First-principles data

compound  symmetry  system  method  remark  result
rhombohedral cadmium hafnate  #148  -  MACE-MPA-0 (machine-learned potential)  -  E_form -2.7 eV atom⁻¹
galena (lead monosulfide)  #225  -  r²SCAN+rVV10+SOC  -  calculated gap between the highest occupied and lowest unoccupied levels 0.077 eV
monoclinic ordered InCl0.6I0.4  #12  (100) face, 6.3 Å slab  HSE03  -  calculated direct band gap 2.391 eV
Hf2SiAsTe2  -  neutral Hf_Te in a sheet, 54 atoms per supercell  r²SCAN  doubtful  WF 4.1 eV
triclinic diantimony trisulfide  #2  -  rVV10  -  harmonic mean of the directional hole effective masses 1.798 m_e
monoclinic Y2Rh3Sn5  #4  Al_Sn (site 5 of 5), substituted fraction x = 1/20  r²SCAN+D3(BJ)  -  D(E) averaged from about 0.4 eV below to about 0.4 eV above EF 0.418 states/eV per atom
trigonal WCo4Al  #164  -  BLYP+SOC  -  D(E) averaged from about 0.4 eV below to about 0.4 eV above EF 1.339 states/eV per atom; maximum local spin moment 1.255 Bohr magnetons; largest orbital moment magnitude on any atom 0.094 Bohr magnetons
hexagonal Ta4GaAlC2  #187  -  HISS  -  D(E) averaged from about 0.2 eV below to about 0.2 eV above EF 0.272 states/eV per atom
PtPd  P-6m2  neutral Pt vacancy, 36-atom cell, Pt-rich  HSE  doubtful: it includes the strain energy of another functional's geometry  formation energy E_f 1.5 eV
CuAl2O4  Fd-3m  Cl substituting for O, 12.5% Cl  GGA-PBEsol  -  D(E) averaged from about 0.4 eV below to about 0.4 eV above EF 0.391 states/eV per atom; spin polarization around the Fermi energy -44.32 %; total spin magnetic moment of the cell 1 Bohr magnetons; maximum local spin moment 0.408 Bohr magnetons
Ta3TeI7  P63mc  sheet, 2 layers  HSE06+D3(BJ)  doubtful  valence band maximum below the vacuum level 5.7 eV
rhombohedral Pt2NiAl4  #166  (10-10) face, 3.6 Å slab  DFT-LDA  -  D(E) averaged from about 0.2 eV below to about 0.2 eV above EF 0.541 states/eV per atom
Sr3In4Ge2  C2/m  (010) surface, 6.9 Å film  WC  doubtful: it includes the strain energy of another functional's geometry  surface energy γ 0.8 J/m^2
rhombohedral LaCuO3  #167  Zn_Cu, substituted fraction x = 1/8  r²SCAN+SOC  -  D(E) averaged from about 0.4 eV below to about 0.4 eV above EF 0.239 states/eV per atom
monoclinic PtVMoSe6  #8  -  r²SCAN+rVV10+SOC  -  D(E) averaged from about 0.2 eV below to about 0.2 eV above EF 0.306 states/eV per atom
monoclinic Sr6Se2Te3S  #8  -  HSE  -  E_form -2.1 eV atom⁻¹
BaLa2PdO5  P4/mbm  -  HSE  -  calculated widest band gap in the vicinity of the Fermi level 4.364 eV; calculated gap between the highest occupied and lowest unoccupied levels 4.364 eV
rhombohedral Mg4Ag3Ge  #166  neutral V_Mg (14-fold site), 32 atoms per supercell  r²SCAN  -  D(E) averaged from about 0.4 eV below to about 0.4 eV above EF 0.265 states/eV per atom
ZrTiSnS6  -  sheet  HSE  -  electron affinity χ 5.7 eV
trigonal Mg3Zn3S4Se2  #156  -  HSE  -  calculated widest band gap in the vicinity of the Fermi level 3.111 eV; calculated gap between the highest occupied and lowest unoccupied levels 3.111 eV
Mg2Sc3Ni2  -  slab cut parallel to the (110) plane, roughly 11 angstroms thick, using the ordered phase's crystallographic axes  HSE  -  D(E) averaged from about 0.2 eV below to about 0.2 eV above EF 0.588 states/eV per atom; spin polarization around the Fermi energy 14.85 %; maximum local spin moment 0.648 Bohr magnetons
rhombohedral Bi2PoSe2  #160  two-dimensional structure, 3 ML  optB86b-vdW  -  calculated band gap Eg 0.0 eV
triclinic Ti5O9  #2  Mg_Ti (site 1 of 6), substituted fraction x = 1/10  r²SCAN  -  D(E) averaged from about 0.4 eV below to about 0.4 eV above EF 0.363 states/eV per atom; spin polarization around the Fermi energy 45.59 %; total spin magnetic moment of the cell 1.998 Bohr magnetons; maximum local spin moment 0.348 Bohr magnetons
monoclinic Ba4PtP  #15  (001) face, 12.7 Å slab  r²SCAN  -  average nearest-neighbor distance 3.109 Å; height difference between the highest and lowest nuclei in the film 9.901 Å; smallest interatomic separation 3.048 Å